Calculated properties

PBEsol run on O₇ScSi₂Y [C2, monoclinic] finished: density = 3.759 g cm⁻³, average nearest-neighbor distance ⟨dNN⟩ = 1.731 Å, unit cell dimension a = 6.689 Å, b lattice parameter = 8.675 Å, lattice parameter c = 4.695 Å, angle between the a and c axes of the conventional cell = 101.6 degrees
PBEsol run on ScInN2 [I41/amd], neutral N vacancy, 32-atom cell, from the pure elements finished: E_f = 2.29 eV
PBEsol run on BaCaHfZrO6 [I-4] finished: volume = 13.7 Å3/atom
PBEsol run on CdO₂Zn [P4̄m2, tetragonal] finished: compression modulus = 123 GPa
rev-vdW-DF2 run on stannous sulfate [Pnma, orthorhombic], sheet, 2-layer finished: calculated Eg = 3.85 eV
PBEsol run on LiNbO3-type ZnTiO3 [R3c] finished: unit cell dimension a = 5.074 Å, lattice parameter c = 13.71 Å; vs measured: a = 5.095, c = 13.718 Å (LiNbO3 type)
optB88-vdW run on anatase-type zirconium dioxide(001) surface [I4₁/amd, tetragonal], film 8.0 angstroms in thickness finished: ionization potential (IP) = 5.93 eV
RPBE run on rutile SnO2 [P42/mnm] finished: calculated maximum gap around the Fermi energy = 0.877 eV, calculated electronic gap between occupied and empty levels = 0.877 eV; vs measured: band gap = 3.5 eV (approximate)